DFT results

DFT (LDA) gives Co$_3$Ni$_2$Si$_{10}$ (R-3m) (-3% strain along [1-100], no Poisson relaxation) a calculated band gap of 0.00 eV.

DFT-PBEsol predicts that CuIn2 (P-3m1) (at 1 GPa) has a density of states within about 0.2 eV of the Fermi level of 0.326 states/eV per atom and a mean Fermi velocity of 11.21 10⁵ m/s.

GW (G0W0 from PBE) gives MoSeTe (P-3m1) (+3% biaxial strain in the (0001) plane, other dimensions held) (remark: doubtful) a calculated band gap of 0.68 eV.

PET-MAD-S 1.6+D3(BJ) (machine-learned potential) gives ordered Na$_{0.25}$Li$_{0.75}$H$_2$N (C2) a volume of 8.6 Å³/atom.

DFT-PBEsol gives β-Sn3N4 (P63/m) (-3% uniaxial strain along [0001]) a mean transverse strain of 0.823 %.

HSE06@PBE predicts that LaAlTa$_2$S$_8$ (Cm) (-3% biaxial strain parallel to (001)) has a calculated band gap of 1.80 eV.

DFT (LDA) predicts that SnAl2SiO6 (R3) (on the lattice of SnAl2GeO6) has a calculated smallest direct gap of 2.271 eV.

DFT-PBE predicts that ordered Hf$_{0.25}$Zr$_{0.25}$Ti$_{0.5}$O$_2$ (I-4) (+1.2% biaxial strain parallel to (001)) has an energy relative to the unstrained cell of 4.011 meV/atom and a mean in-plane stress, positive in tension of 5.138 GPa.

SCAN predicts that InTaC$_2$ (P6$_3$mc) has a calculated smallest direct gap of 1.284 eV.

DFT-PBEsol predicts that ordered Ga$_{0.25}$In$_{0.25}$Al$_{0.5}$N (P4/mmm) (pressurized to 2 GPa) (remark: doubtful) has a hole mass (harmonic mean over directions) of 0.483 m_e.

HSE06@PBE predicts that Pb$_3$Hg$_3$Sb$_2$WO$_{14}$ (P321) has a calculated band gap of 2.99 eV.

DFT-PBEsol predicts that Sc2In2Al3N7 (R3m) (+3% biaxial strain in the (0001) plane, other dimensions held) has a hole mass (harmonic mean over directions) of 0.628 m_e, an energy relative to the unstrained cell of 29.50 meV/atom and a mean in-plane stress, positive in tension of 14.51 GPa.